When C₃Ge₆Si₅ (space group Cm, monoclinic) (under uniaxial strain of +1% in the [001] direction) is calculated with r²SCAN, the lattice constant a is 25.64 Å, the lattice constant b is 3.577 Å, the lattice constant c is 5.206 Å, the density is 4.343 g/cm³, the mean distance to the nearest neighbour is 2.072 Å and the shortest distance from Si to its first shell of neighbours is 1.914 Å. We ran r²SCAN on Fe₂V₂W (space group R3̄m, rhombohedral) (remark: doubtful) and found that its magnetic moment is 0.58 μB per atom. When Hf₃RhSb₂Zr₃ (space group P6̄2m, hexagonal) is calculated with PET-MAD-S 1.6 (machine-learned potential), the formation energy is -0.72 eV per atom. We ran DD-RSH-CAM+SOC on Sb2Se2Te (space group R-3m) (+2% uniaxial strain along [11-20], other dimensions held) and found that its calculated smallest direct gap is 0.567 eV. We ran LDA on Hf2CSe (space group P63/mmc) (remark: doubtful: it includes the strain energy of another functional's geometry) and found that its formation energy is -1.32 eV per atom. We ran r²SCAN on Ba₅In (space group P4/mmm, tetragonal) and found that its density of states within about 0.2 eV of the Fermi level is 1.431 states/eV per atom, its shear modulus (Hill average) is 5.27 GPa, its Young's modulus (Hill average) is 13.53 GPa, its elastic constant C11 is 23.47 GPa, its elastic constant C12 is 2.85 GPa and its elastic constant C13 is 7.75 GPa. We ran PBEsol on Ga4Al2N5P (space group Cm) (at 2 GPa) and found that its volume is 12.2 Å³ per atom. We ran PBEsol on Ag₆Al₆MoTi₂W (space group Fmmm, orthorhombic) (under uniaxial strain of +2.4% in the [010] direction) and found that its density of states within about 0.4 eV of the Fermi level is 0.694 states/eV per atom, its energy relative to the unstrained cell is 3.417 meV/atom and its uniaxial stress, positive in tension is 2.849 GPa.